amorphous HfO2 bearing 6.7 OH groups per square nanometer, Cl atom (bonded to Nb; Cl-Nb 2.32 Å; one of 3 alike) of intact adsorbed NbCl5, adsorbate coverage of 0.84 per nm² / r2SCAN+rVV10 (remark: one small patch, and a learned potential made the glass; a bond of the surface opens) / height above the topmost non-hydrogen atom of the adsorbate-free surface 3.9 Å